First-principles data

With MACE-MPA-0 (machine-learned potential), we obtain for Mg4GeSiO8 (space group No. 216) (at the lattice parameters of Mg4SnSiO8) (remark: without LO-TO splitting) a highest-frequency Γ mode without LO–TO splitting of 703 cm^-1. With PBEsol, we obtain for anatase-type SnO2 (space group I41/amd) (remark: without LO-TO splitting) a highest-frequency Γ mode without LO–TO splitting of 724 cm^-1. Experimentally, SnO2 (rutile, P42/mnm) has a highest zone-centre phonon of 782 cm⁻¹ (single crystal, B2g, Raman active).